crystal; functional; remark; result
ScOBr on MoO3; r²SCAN+rVV10 with HSE06 band edges; this method failed a lab check: barrier for holes; valence band offset (MoO3 relative to ScOBr) -1.49 eV
monolayer BiOCl stacked on monolayer PtSeS; r²SCAN+rVV10 with HSE06 band edges; this method failed a lab check: barrier for holes; valence band offset (PtSeS relative to BiOCl) 1.52 eV